Q: What does ωB97M-V//r²SCAN+rVV10 give for H2O adsorbed on a full inhibitor layer of CF3COOH (bound by CF3COOH + NH2* → C2O2F3* + NH3; 3.4 per nm²) on amorphous Si3N4 with 4.3 NH2 and 4.3 NH per nm² (1.16 nm² cell) (remark: r2SCAN+rVV10 missed its lab check on layers' densities and losses; one patch of a glass that a learned potential made; the slab has a lower form)?
A: The molecular adsorption energy (negative if bound) is -0.59 eV.

Q: What does DD-r²SCAN give for the O self-interstitial in bixbyite In2O3 (space group No. 206) (μ_tot(q = +1) = 1 μB, μ_tot(q = 0) = 0 μB) (remark: the host also self-traps holes; such values missed their lab check)?
A: The vertical emission energy if radiative (hole capture at charge 0) is 0.21 eV and the vertical photoionization energy (hole release from charge +1) is 3.04 eV.

Task: estimate the LDA result for perovskite SrTiO3 with 1 Ge for Ti in 4 formula units (stress-free, space group P4/m, pseudocubic axes a ≤ b ≤ c) (remark: the same calculation in r2SCAN+rVV10 missed its lab check; omits the quantum motion that keeps real SrTiO3 non-polar).
Answer: soft-mode frequency along a 104 cm-1, soft-mode frequency along b 104 cm-1, soft-mode frequency along c 139 cm-1, soft-mode share of the ionic permittivity along a 0.47, soft-mode share of the ionic permittivity along b 0.47 and soft-mode share of the ionic permittivity along c 0.66

Q: What does rev-vdW-DF2 give for the reaction acac* + HI* → Hacac* + I* on Ir(111) (Hacac: acetylacetone (enol), acac: acetylacetonate) (remark: not checked against measurements)?
A: The reaction energy (each species adsorbed separately) is -1.68 eV.

Task: estimate the r²SCAN+rVV10 result for tetragonal (P42/nmc) ZrO2 with In on 12.5% of the cation sites and Ta on 12.5% of the cation sites (stress-free, one quasi-random Zr24In4Ta4O64 cell).
Answer: mean Bader charge of In 2.03 e, mean Bader charge of Zr 2.70 e, mean Bader charge of Ta 3.02 e and mean Bader charge of O -1.33 e

Task: estimate the HSE06 result for a Ge dangling bond (backed by three Si) with added H near the interface of SiO2 on relaxed Si0.75Ge0.25(001) (at a depth of 0.6 Å in the Si0.75Ge0.25 from interface 2) (remark: one site in one model; shallow levels aren't counted; a lower structure may be missing).
Answer: stable charge across the gap of Si0.75Ge0.25 0.00 e

Task: estimate the r2SCAN result for an O atom (bonded to 3 In and 1 Zn; 2.90 Å from the defect) at interstitial H (charge -1; as a hydroxyl; nearest metals Zn at 2.3 Å, Zn at 2.5 Å, In at 2.8 Å, In at 2.8 Å and Zn at 2.9 Å) in amorphous In-Ga-Zn oxide (In:Ga:Zn = 3:1:2) (remark: such values missed their lab check; a learned potential made the glass; it may ionize in a larger cell; metals trap two of the electrons, and in HSE06 such forms are almost never as stable as charge +1; the sign means little, as η is near 1).
Answer: quadrupole coupling C_Q of ¹⁷O 2.98 MHz and field-gradient asymmetry η 0.93

Task: estimate the r2SCAN result for a Mo-on-Al antisite defect in Al-Mo compound Al5Mo (space group No. 167) (Wyckoff multiplicity 18, site symmetry .2).
Answer: relaxation volume (192-site supercell) 1.7 Å³

Task: estimate the r²SCAN+rVV10 result for a Cl atom (bonded to Si of the surface; one of 2 alike) of reacted TaCl5 (split into Cl3Ta (on Ni and Si) and 2 × Cl (on Si)) on bare Pnma-NiSi(010) (shortest cell edge along b) (adsorption density 0.89 nm⁻²) (remark: the thin slab distorts; the surface is metastable, as it has a lower form; other products may be lower).
Answer: bond length Cl-Si (to the surface) 2.09 Å and height above the adsorbate-free surface's top heavy atom 2.0 Å

Q: What does transition-state theory on rev-vdW-DF2//r²SCAN+rVV10 give for the reaction O-H* + MoCp2H2 → O-MoH(C5H5)2* + H2 (MoCp2H2 = bis(cyclopentadienyl)dihydridomolybdenum) at a full inhibitor layer of bis(dimethylamino)dimethylsilane (bound by SiMe2(NMe2)2 + H* → SiC4H12N* + C2H7N; 2.1 per nm²) on amorphous SiO2 surface bearing 4.1 OH groups per nm² (surface cell area 1.45 nm², p = 10 Pa) (remark: not checked against measurements; a spectator ligand has slipped on or left its metal; an unconfirmed saddle; one patch of a glass that a learned potential made; the slab has a lower form; with estimated vibrations)?
A: The Arrhenius activation energy of the reaction from the adsorbed state (250 °C) is 3.03 eV, the log10 of the rate constant of the reaction from the adsorbed state in s⁻¹ (250 °C) is -16.4, the log10 of the reverse rate constant in s⁻¹ (250 °C) is -7.1 and the log10 of the reaction probability per collision (250 °C) is -27.2.

Task: estimate the HSE06 result for Ru on the Al site in corundum (Al2O3) (μ_tot(q = 0) = 1 μB, μ_tot(q = -1) = 0 μB) (remark: such energies were too low in their lab check).
Answer: vertical emission energy if radiative (electron capture at charge 0) 2.69 eV, vertical photoionization energy (electron release from charge -1) 4.85 eV, vertical emission energy if radiative (hole capture at charge -1) 3.26 eV and vertical photoionization energy (hole release from charge 0) 5.43 eV

Q: What does ωB97M-V//PBE0-D3(BJ) give for the gas-phase reaction TiCl3(OMe) → TiCl2(OMe) + Cl?
A: The bond dissociation enthalpy at 298 K is 368.6 kJ/mol, the Gibbs energy of reaction at 298 K and 1 bar is 321 kJ/mol, the Gibbs energy of reaction at 500 K and 1 bar is 289 kJ/mol and the Gibbs energy of reaction at 700 K and 1 bar is 257 kJ/mol.

Task: estimate the ωB97M(2) with measured sublimation enthalpies result for the reaction MoO2Cl2(g) + 3/2 Si2H6(g) → Mo(s) + SiCl2(g) + 2 SiO(g) + 9/2 H2(g) (remark: the same calculation in ωB97M-V missed its lab check).
Answer: reaction enthalpy at 298 K 1.92 eV

Task: estimate the r²SCAN+rVV10 result for an unsupported (001) slab of rutile TiO2 (space group P42/mnm) containing 10 cation layers (2×2 slab, coverage of 4 H2O per 84 Å² on each face) (remark: the same calculation in HSE06 missed its lab check; sensitive to the arrangement of H; the k-mesh can miss a band edge).
Answer: ionisation energy (from the bulk band edge, mean of both faces) 6.59 eV

Task: estimate the r²SCAN+rVV10 result for initially bare W(110), after adsorbing 1.2 F per nm² (0.85 nm² cell) (remark: from a provisional projection).
Answer: mean ICOHP of the intact back bonds to W before the modification (surface W bonded to 1 F of the added atoms) -2.60 eV and mean ICOHP of the intact back bonds to W after the modification (surface W bonded to 1 F of the added atoms) -2.39 eV

Task: estimate the DLPNO-CCSD(T)/CBS//B3LYP-D4 plus ωB97M-V/SMD solvation result for the aqueous reaction CH3COOH + In(OH)2(AsH2)(H2O) → In(OH)2(OC(O)(CH3))(H2O) + AsH3 (undissociated molecules at 1 mol/L in pure water, no explicit solvent) (remark: checked against only a few measurements).
Answer: Gibbs energy of reaction at 25 °C 19.3 kJ/mol

Task: estimate the PBEsol result for vacancy-mediated Re diffusion on the Ti sublattice in alpha-Ti (space group No. 194) (path: the lowest for long-range travel within one plane).
Answer: migration barrier 0.76 eV

Task: estimate the DD-PBE0 on HSE06 geometries result for N on O's site next to a vacancy of Ga in β-Ga2O3 (space group C2/m) (charge +3, spin 1/2, on the Ga site with 4 O at a mean 1.84 Å and the O site with 3 Ga at a mean 1.91 Å, about Cs symmetry).
Answer: net spin on all the Ga atoms 0.02 electrons, net spin on all the N atoms 0.49 electrons and net spin on all the O atoms 0.49 electrons

Q: What does transition-state theory with Eckart tunneling on r²SCAN-D4//ωB97X-D3(BJ) give for the gas-phase reaction HfI4 + SiF(OH)(OSiH3)2 → Hf(OSiF(OSiH3)2)I3 + HI (second reactant: a molecular model of a silanol beside a fluoride; surface modeled: silica) (remark: not checked against measurements; another of the model's groups binds in the highest saddle, which may lie too low)?
A: The log10 of the rate constant in cm³ molecule⁻¹ s⁻¹ (100 °C, high-pressure limit) is -17.8, the log10 of the rate constant in cm³ molecule⁻¹ s⁻¹ (200 °C, high-pressure limit) is -17.6, the log10 of the rate constant in cm³ molecule⁻¹ s⁻¹ (300 °C, high-pressure limit) is -17.4 and the log10 of the rate constant in cm³ molecule⁻¹ s⁻¹ (400 °C, high-pressure limit) is -17.3.

Q: What does LDA give for w-Ga0.75Sc0.25N with mutually compensating cation and nitrogen vacancies (4.17% and 4.17% of the respective sublattices) (0 GPa, one Ga34Sc12N46 quasirandom supercell, spatially uniform +P to −P switching through P6_3/mmc) (remark: includes an atom's hop to another site)?
A: The spontaneous polarization (half the charge switched along c) is 123.4 μC/cm².

Task: estimate the ωB97X-D3(BJ) result for gaseous Ta(vinyl)F4 (name: tetrafluoro(vinyl)tantalum).
Answer: zero-point energy 1.394 eV

Q: What does PW6B95-D3(BJ)//ωB97X-D3(BJ) give for the gas-phase reaction Hf(MeCp)2(CH3)2 + SiH3NHSiH3 → Hf(N(SiH3)2)(MeCp)(CH3)2 + MeCpH (second reactant: a molecular model of an imide bridge; surface modeled: silicon nitride; MeCpH: 1-methylcyclopentadiene) (remark: not checked against measurements)?
A: The activation enthalpy at 298 K (from separated reactants, singlet path) is 123.8 kJ/mol.

Task: estimate the optB88-vdW//rev-vdW-DF2 result for the reaction Mo((CH3)3CN)2(N(CH3)2)2* → Mo((CH3)3CN)(N(CH3)2)2* + (CH3)3CN* on Si-terminated tetragonal MoSi2(112) precovered with 15.7 Si per nm² (cell cross-section 1.65 nm^2) (remark: the same calculation in rev-vdW-DF2 missed its lab check on clean surfaces' barriers; the surface itself rearranges; the layer rearranges into a lower form than its reference; the search may have missed a lower arrangement of the layer; the layer is metastable; the clean surface was searched harder than the layer; only an estimate, as no saddle converged; it binds differently on the clean surface; the clean surface's value is doubtful).
Answer: energy of the transition state less that on the clean surface, both relative to the gas -0.62 eV

Q: What does r²SCAN+rVV10 give for fluorinated wurtzite ZnO(0001), with 5.6 bridging F per nm², after adsorbing 5.5 HF per nm² (1.08 nm² cell) (remark: a rebuilt layer, which a real surface needn't reach; the polar slab has an unscreened field)?
A: The mean Bader charge before the modification (lifted surface O bonded to 1 H of the added atoms) is -1.29 e, the mean Bader charge after the modification (lifted surface O bonded to 1 H of the added atoms) is -1.22 e, the mean length of the intact back bonds to Zn before the modification (lifted surface O bonded to 1 H of the added atoms) is 1.954 Å and the mean length of the intact back bonds to Zn after the modification (lifted surface O bonded to 1 H of the added atoms) is 2.081 Å.